When gaseous Mo(EtCp)(CO) (name: carbonyl(ethylcyclopentadienyl)molybdenum) is calculated with ωB97M-V//ωB97X-D3(BJ) (remark: not checked against measurements; spin-contaminated), the vertical first electron affinity is 0.53 eV.
We ran PBE0-D3(BJ)//ωB97X-D3(BJ) on gaseous AsOI (name: iodooxoarsenic) (remark: not checked against measurements; probably a little low, as the bonds to iodine come out too short) and found that its vertical first electron affinity is 1.73 eV and its vertical detachment energy (VDE) of the anion is 2.16 eV.